When ordered CaHf0.5Ti0.5O3 (I4/m, tetragonal) (at 3 GPa) is calculated with r²SCAN (remark: doubtful), the conduction-band effective mass is 1.06 m_0. We ran GGA-PBEsol on Mg7Se6Te (R3m, rhombohedral) and found that its conduction-band effective mass is 0.18 m_0. We ran HSE06+D3(BJ) on C2H5N3O3 (Cc, monoclinic) (at 2 GPa) and found that its conduction-band effective mass is 2.05 m_0. We ran GGA-PBEsol on anti-Ruddlesden–Popper Bi2Ca4O (uniaxial [100] strain of +1.5%, laterally clamped) and found that its conduction-band effective mass is 0.20 m_0. When layered hexagonal MgMoN2 (uniaxial [11-20] strain of +1%, laterally clamped) is calculated with GLLB-SC, the conduction-band effective mass is 0.57 m_0. We ran r²SCAN on MgO4Sn3 (I4mm, tetragonal) (lattice parameters set to CdSn3O4 values) and found that its conduction-band effective mass is 0.32 m_0. We ran r²SCAN on ordered MgS0.25Se0.5Te0.25 (C222, orthorhombic) (-0.8% [001] uniaxial strain) and found that its conduction-band effective mass is 0.24 m_0. When Ca2O4Sn (Pbam, orthorhombic) is calculated with PBEsol+D3(BJ), the conduction-band effective mass is 0.37 m_0. When ordered Ga0.75Al0.25Te0.25Se0.75 (P3m1, trigonal) (at 1 GPa) is calculated with HSE06+D3 (remark: doubtful), the conduction-band effective mass is 0.43 m_0. When AuCl4Cs5 (C2/m, monoclinic) is calculated with r2SCAN-L (remark: doubtful), the conduction-band effective mass is 1.13 m_0. When BN (Fmm2, orthorhombic) (under +4.5% shear between [100] and [010]) is calculated with N12-SX, the conduction-band effective mass is 0.46 m_0. We ran BEEF-vdW on Ba3S4Sn (P4/mmm, tetragonal) and found that its conduction-band effective mass is 0.25 m_0. When C34H44 (P-1, triclinic) is calculated with vdW-DF2, the conduction-band effective mass is 4.80 m_0. When Pb4SSe2Te (I-42m) is calculated with TM, the conduction-band effective mass is 0.45 m_0. We ran GGA-PBEsol on O3SiZn (R32, rhombohedral) and found that its conduction-band effective mass is 0.32 m_0. When BaCl6Si (Fm-3m, cubic) is calculated with DFT-LDA, the conduction-band effective mass is 0.49 m_0. When scheelite-type O4VY is calculated with GGA-PBEsol (remark: doubtful), the conduction-band effective mass is 2.98 m_0. We ran r2SCAN+D3(BJ) on InGa2Al3As6 (P3m1) (+0.8% uniaxial strain along [11-20]) and found that its conduction-band effective mass is 0.16 m_0. When C4H11NO2S (Pmn21, orthorhombic) (under +2.25% shear between [100] and [001]) is calculated with r2SCAN+D3(BJ)-ATM, the conduction-band effective mass is 0.99 m_0. When ordered K2CuP0.5Sb0.5 (Amm2, orthorhombic) is calculated with GGA-PBEsol, the conduction-band effective mass is 0.41 m_0. We ran GGA-PBEsol on CaMn2NbO6 (P1, triclinic) and found that its conduction-band effective mass is 2.29 m_0. When O5V2 (Pbam, orthorhombic) (under +3% shear between [010] and [001]) is calculated with r²SCAN, the conduction-band effective mass is 1.02 m_0. We ran r2SCAN+rVV10 on Bi2Ge2S2Te3 (R3m, rhombohedral) ((0001) in-plane biaxial strain of -1.6%) and found that its conduction-band effective mass is 0.26 m_0. We ran r²SCAN on AsF6LiRb2 (Fm-3m, cubic) (remark: doubtful) and found that its conduction-band effective mass is 1.44 m_0. When Ga2Se2Te (I41md, tetragonal) ((100) in-plane biaxial strain of -1%) is calculated with r²SCAN (remark: doubtful), the conduction-band effective mass is 0.39 m_0. We ran HLE17 on Se3Sn2Sr (Immm, orthorhombic) and found that its conduction-band effective mass is 0.23 m_0. We ran GGA-PBEsol on Br2Cl4K2Mn (I4/mmm, tetragonal) (uniaxial [001] strain of +2.4%, laterally clamped) and found that its conduction-band effective mass is 0.70 m_0. When a sheet of InCl3 (on the lattice of InBr3) is calculated with DFT-LDA, the conduction-band effective mass is 0.72 m_0. We ran DFT-LDA on ordered YSc0.5Ga0.5N2 (C2/m, monoclinic) and found that its conduction-band effective mass is 0.26 m_0. When La2CCl2 (P-3m1) is calculated with TASK, the conduction-band effective mass is 0.66 m_0. We ran MGGAC on Al2O4Zn spinel (Fd-3m, cubic) (under +1.5% shear between [001] and [110]) and found that its conduction-band effective mass is 0.38 m_0. We ran LAK on wolframite-type InNbO4 (remark: doubtful) and found that its conduction-band effective mass is 1.89 m_0.